{"compound": "clean NiAl(110)", "system": "surface Al atom (bonded to 8 Ni and 5 Al, and to N of the adsorbate; 2.0 Å below the adsorbate-free surface's top heavy atom) beside reacted NF3 (split into N (on Al and Ni) and 3 × F (on Al)), areal coverage of 1.08 per square nanometer", "method": "RPBE ΔSCF on r²SCAN+rVV10 geometries", "remark": "its lab check passed, but had no case like this; its calibration, in a metal, may not carry over; other products may be lower", "core-level Al 2p3/2 binding energy (from the Fermi level, calibrated to one measured line) [eV]": 72.81}
{"compound": "unsupported 6-cation-layer Hf0.5Zr0.5O2 (101) slab cleaved from the tetragonal P42/nmc phase", "system": "indexed on a 3.6 × 3.6 × 5.2 Å cell, Hf and Zr in alternate planes, bare, doped with 2 La for Hf and 1 O vacancy per 45 Å² cell, dopants in the outermost cation layer", "method": "PBEsol on r²SCAN+rVV10 geometries", "remark": "not checked against measurements; the doped film is only metastable", "solution energy (taking up hexagonal La2O3 and giving off monoclinic HfO2) [eV per La]": -1.106, "change on doping in the vacuum-level step (face near the dopants minus far face) [eV]": -0.44}
{"compound": "monoclinic HfO2", "space_group": "P21/c", "system": "interstitial Na, in the lowest form on its migration path", "method": "DFT-PBEsol", "remark": "a rival form or path lies close; not checked against measurements", "relaxation volume (charge +1, Fermi level at the valence band top) [Å³]": 7.9, "relaxation volume (charge +1, Fermi level at the conduction band bottom) [Å³]": 9.4}
{"compound": "the gas-phase reaction Si(NEtMe)4 + H2O → Si(NEtMe)3(OH) + HNEtMe", "method": "ωB97M-V//PBE0-D3(BJ)", "remark": "not checked against measurements", "reaction enthalpy at 298 K [kJ/mol]": -36.6, "Gibbs energy of reaction at 298 K and 1 bar [kJ/mol]": -53, "Gibbs energy of reaction at 500 K and 1 bar [kJ/mol]": -65, "Gibbs energy of reaction at 700 K and 1 bar [kJ/mol]": -76}
{"compound": "BH3* dissociation to BH2* + H* on (CH3)3CN/Mo(110) with 1.7 (CH3)3CN species/nm²", "system": "lateral cell area: 1.75 nm²", "method": "RPBE//rev-vdW-DF2", "remark": "not checked against measurements", "reaction energy (each species adsorbed separately) [eV]": -0.29}
{"compound": "amorphous In-Zn mixed oxide with a molar In-to-Zn ratio of 5:1", "system": "H atom (neighbours In at 1.87 Å (which has 4 O), In at 2.11 Å (5 O), In at 2.19 Å (5 O); nearest O at 2.54 and 2.57 Å) at an O vacancy holding two H (charge +1; as two H on metals; the missing O was bonded to 3 In; nearest metals In at 2.1 Å, In at 2.1 Å, In at 2.2 Å, Zn at 3.3 Å and Zn at 3.4 Å)", "method": "DFT-r2SCAN", "remark": "a learned potential made the glass; the structure isn't a minimum in HSE06; this form is never the stable one in HSE06", "isotropic ¹H hyperfine coupling [MHz]": 7.3, "principal ¹H hyperfine value (smallest in size) [MHz]": 5.0, "principal ¹H hyperfine value (middle in size) [MHz]": 6.0, "principal ¹H hyperfine value (largest in size) [MHz]": 10.7}
{"compound": "unpassivated a-Al2O3 slab without adsorbates", "system": "reaction O-[C4H12NSi]* + HfCl4 → O-HfCl3* + [C4H12NSi]Cl* at a full inhibitor layer of (dimethylamino)trimethylsilane (bound by SiMe3(NMe2) → SiC4H12N* + CH3*; 0.9 per nm²), slab cell with a surface area of 1.11 nm²", "method": "rev-vdW-DF2//r²SCAN+rVV10", "remark": "not checked against measurements; from a constrained structure, not a true saddle; one patch of a glass that a learned potential made", "transition-state energy (relative to the separated reactants) [eV]": 0.27, "activation barrier (from the adsorbed state) [eV]": 2.36}
{"compound": "the reaction CH3CHC* → CH2CHC* + H* on Si-terminated C49-TiSi2(021) (axes a < c < b)", "method": "harmonic transition-state theory on RPBE//rev-vdW-DF2", "log10 of the forward rate constant in s⁻¹ (200 °C)": 3.3, "log10 of the forward rate constant in s⁻¹ (300 °C)": 4.9, "log10 of the forward rate constant in s⁻¹ (400 °C)": 6.1, "log10 of the backward rate constant in s⁻¹ (300 °C, per site at unit coverages)": 5.5}